Computed values

compound, system, theory, remark, result
adsorbate-free Si0.5Ge0.5(100)-p(2×2) (buckled dimers), "etch step (*Ge)(*GeF)(*Si)SiF → the surface without it + SiF2(g) (SiF2 leaving, with its neighbour's F; once the site has reacted with 1 F2), 1.22 nm² cell", r2SCAN+rVV10, for the first to leave a perfect terrace; one random arrangement of the alloy, "change in the cell's outward dipole (after the step, with any gaseous product gone, from the surface before the step) 0.35 e Å"
"β-Si3N4(0001) (F: 6.0 nm⁻², NH: 6.0 nm⁻²)", "etch step (*N)SiF3 + HF(g) → *NH + SiF4(g) (HF breaking the last Si-N back bond; once the site has reacted with 2 HF), 1.50 nm² cell", r2SCAN+rVV10, -, "change in the cell's outward dipole (after the step, with any gaseous product gone, from the surface before the step) 0.25 e Å"
α-cristobalite SiO2(101) with 4.9 single silanols per nm², "reaction O-TaCl2(OH)2* + H2O → O-TaCl(OH)3* + HCl (co-reactant's ligand exchange; following O-H* + TaCl5 → O-TaCl4* + HCl and then O-TaCl4* + H2O → O-TaCl3(OH)* + HCl and then O-TaCl3(OH)* + H2O → O-TaCl2(OH)2* + HCl; the grafted Ta is bonded to one O and one OH of the surface), 1.63 nm² cell", r2SCAN+rVV10, -, "change in the cell's outward dipole (after the step, with any gaseous product gone, from the surface before the step) 0.13 e Å"
clean GaSb(110) surface, "etch step Cl2(g) → Cl (on 1 Ga) + Cl (on 1 Sb) (Cl2 breaking its Cl-Cl bond), 1.58 nm² cell", r2SCAN+rVV10, -, "change in the cell's outward dipole (with the products adsorbed, from the surface before the step) -0.37 e Å"